{"compound": "Ag3In2(AsO4)3", "space_group": "C2/c, No. 15", "method": "r²SCAN", "bulk modulus B0 [GPa]": 90}
{"compound": "Fr2NaCmF6", "space_group": "Fm-3m, No. 225", "method": "r²SCAN", "net magnetic moment [μB per formula unit]": 7, "μ_0M_s [T]": 0.41}
{"compound": "ordered Ga0.75Al0.25P", "space_group": "I-42m, No. 121", "method": "r²SCAN", "shear modulus [GPa]": 56.0, "elastic modulus (E) [GPa]": 139, "Poisson's ratio (μ)": 0.24, "ρ [g cm⁻³]": 3.68, "bulk modulus under hydrostatic loading [GPa]": 88.6, "elastic anisotropy index Aᵁ": 0.44}
{"compound": "FeZnGe4", "space_group": "I4/mcm, No. 140", "method": "r²SCAN", "average Bader charge of Fe [e]": -0.06, "average Bader charge of Zn [e]": 0.33, "average Bader charge of Ge [e]": -0.07}
{"compound": "Ca2PI", "space_group": "R-3m, No. 166", "method": "r2SCAN+SOC", "valence-band spin splitting [meV]": 0.00, "VB spin-splitting coefficient α [eV Å]": 0.00, "conduction-band spin splitting [meV]": 0.00, "spin-splitting coefficient αCB [eV Å]": 0.00}
{"compound": "NbVRhPt", "space_group": "Pmmm", "method": "r²SCAN", "magnitude of the V spin magnetic moment with spin-orbit coupling [μ_B]": 1.35}
{"compound": "Sr2ZnIn7", "space_group": "P-4m2, No. 115", "method": "r²SCAN", "average volume per atom [Å^3/atom]": 27.7}
{"compound": "SrNdAuTe3", "space_group": "Cmcm, No. 63", "method": "r2SCAN+rVV10", "energy separation ΔE to the next valence band [eV]": 0.00}